First-principles data

Formula & Case & Functional & Remark & Result \\
\hline
aqueous cleavage of the Si-Si bond of Si(OH)-Si at a corner of a ten-atom cage cut from silicon and capped with H, as on a (111) face (a cluster model of silicon) by acid hydrolysis with H3O⁺ & extra explicit H2O: 3, etchant: 1 mol/L, pathway: direct, no adduct & LC-ωPBE-D3(BJ)/SMD//B3LYP-D4 & this method missed its lab check; the change with temperature is unreliable; probably too high, as the hydronium must stay beside the bond & per-bond log10 TST rate (rate in s⁻¹) for 1 M etchant at T = 80 °C -14.6; per-bond log10 TST rate (rate in s⁻¹) for 1 M etchant at T = 160 °C -11.6 \\
aqueous-phase Si–N bond scission via acidic hydrolysis with H$_3$O⁺ at the SiF$_2$-NH site of a SiF$_2$NH(SiH$_2$NH)$_3$ ring cluster representing silicon nitride & microsolvated by 3 extra waters, 1 mol/L etchant, associative route & r2SCAN-D4/SMD//B3LYP-D4 & this method missed its lab check; the change with temperature is unreliable; ωB97M-V's Si-N barriers are far below those from measured etch rates & per-bond log10 TST rate (rate in s⁻¹) for 1 M etchant at T = 80 °C 3.6; per-bond log10 TST rate (rate in s⁻¹) for 1 M etchant at T = 160 °C 3.7 \\
Si-N bond-breaking reaction in wet etching of silicon nitride (modeled as a Si(NHSiH$_3$)$_2$(NH$_2$)-NH$_2$ cluster) by aqueous OH⁻ with N(CH$_3$)$_4$⁺ & 3 additional explicit water molecules, 1 M preassociated etchant, associative pathway & ωB97M-V/C-PCM//B3LYP-D4 & this method missed its lab check; the change with temperature is unreliable; ωB97M-V's Si-N barriers are far below those from measured etch rates & lg(k/s⁻¹) per bond from Eyring theory at 80 °C and c(preassociated etchant) = 1 mol/L 3.6 \\
aqueous oxidation of the Si-Si bond of Si(OH)3-SiH2CH3 (a cluster model of carbon-doped silicon) by peracetic acid & stepwise oxidation mechanism, 3 additional explicit waters, etchant concentration 1 mol/L & ωB97M-V/C-PCM//B3LYP-D4 & this method missed its lab check; the change with temperature is unreliable & per-bond log10 TST rate (rate in s⁻¹) for 1 M etchant at T = 80 °C -0.4 \\